Simulation summary

[DFT-r2SCAN] monoclinic HfO2(-111) with oxygen replaced by sulfur at 6.9 per nm², starting from the clean surface, recoil ejection of HfS from the surface, kick along the outward normal to the group HfS as a whole with ligands that it shared with its neighbours, which has 4 Hf-S and 1 S-Hf bonds to the surface and whose Hf lies 1.21 Å below the highest atom, 1.31 nm² cell at 0 K: mean length of its Hf-S bonds to the surface (before the kick) = 2.49 Å, length of its S-Hf bond to the surface (before the kick) = 2.44 Å, Hf-S bond length within the group (before the kick) = 2.39 Å, total Bader charge of the group (before the kick) = 1.08 e, Bader charge of the kicked Hf (before the kick) = 2.11 e, mean Bader charge of the Hf bonded to it (before the kick) = 2.38 e